NaSnICl2 (P21/m) by r2SCAN+rVV10 shifted to the HSE06 gap → refractive index at long wavelengths 2.08, electronic permittivity 4.34, refractive index at 589 nm 2.19, birefringence at long wavelengths 0.165, birefringence at 589 nm 0.213, Abbe number 13
ordered Cs0.25Rb0.75I (Pm-3m) by r2SCAN+rVV10 shifted to the HSE06 gap → refractive index at long wavelengths 1.70, electronic permittivity 2.88, refractive index at 589 nm 1.73, Abbe number 27, onset of direct absorption at 1 per μm 4.89 eV, calculated onset above band gap 0.02 eV
CsClO2 (Cmcm) by r2SCAN shifted to the HSE06 gap → refractive index at long wavelengths 1.63, electronic permittivity 2.64, refractive index at 589 nm 1.64, birefringence at long wavelengths 0.240, birefringence at 589 nm 0.254, Abbe number 50
TlPO3 (thallium metaphosphate) (P-421c) by r2SCAN shifted to the HSE06 gap → refractive index at long wavelengths 1.84, electronic permittivity 3.38, refractive index at 589 nm 1.88, birefringence at long wavelengths 0.012, birefringence at 589 nm 0.011, Abbe number 32
BiSI (bismuth sulfide iodide) (P21/m) by r2SCAN+rVV10 shifted to the HSE06 gap → refractive index at long wavelengths 2.82, electronic permittivity 7.94, refractive index at 589 nm 3.18, birefringence at long wavelengths 0.265, birefringence at 589 nm 0.415, onset of direct absorption at 1 per μm 2.51 eV
elpasolite cesium sodium bismuth chloride by r2SCAN+rVV10 shifted to the HSE06 gap → refractive index at long wavelengths 1.80, electronic permittivity 3.26, refractive index at 589 nm 1.85, Abbe number 26, onset of direct absorption at 1 per μm 4.87 eV, calculated onset above band gap 0.18 eV
C23H27BrO4 (P1) by r2SCAN+rVV10 shifted to the HSE06 gap → refractive index at long wavelengths 1.68, electronic permittivity 2.81, refractive index at 589 nm 1.71, birefringence at long wavelengths 0.198, birefringence at 589 nm 0.227, Abbe number 31
C13H10BrN5O8 (P1) by r2SCAN+rVV10 shifted to the HSE06 gap → refractive index at long wavelengths 1.90, electronic permittivity 3.60, refractive index at 589 nm 2.03, birefringence at long wavelengths 0.608, birefringence at 589 nm 0.786, Abbe number 5.7
C17H12ClNO5 (P-1) by r2SCAN+rVV10 shifted to the HSE06 gap → refractive index at long wavelengths 1.79, electronic permittivity 3.21, refractive index at 589 nm 1.85, birefringence at long wavelengths 0.316, birefringence at 589 nm 0.381, Abbe number 16
Na2CaNpCl8 (P2/m) by r2SCAN+rVV10 shifted to the HSE06 gap → refractive index at long wavelengths 1.71, electronic permittivity 2.93, refractive index at 589 nm 1.74, birefringence at long wavelengths 0.043, birefringence at 589 nm 0.045, Abbe number 27
olivine-type lithium zinc iodide by r2SCAN shifted to the HSE06 gap + spin-orbit coupling → refractive index at long wavelengths 2.03, electronic permittivity 4.11, refractive index at 589 nm 2.09, birefringence at long wavelengths 0.034, birefringence at 589 nm 0.039, Abbe number 22
NOCl (nitrogen oxychloride) (P21/c) by r2SCAN+rVV10 shifted to the HSE06 gap → refractive index at long wavelengths 2.14, electronic permittivity 4.58, refractive index at 589 nm 2.37, birefringence at long wavelengths 0.551, birefringence at 589 nm 0.713, Abbe number 5.7